Simulation summary

Q: What does DFT (r2SCAN) give for NbSiAs [P4/nmm, No. 129]?
A: The shear modulus is 103 GPa and the E-modulus is 255 GPa.

Task: estimate the DFT (r2SCAN) result for Os₂CrMnO₅F₃ [Pmn2₁, No. 31].
Answer: shear modulus 71 GPa and E-modulus 187 GPa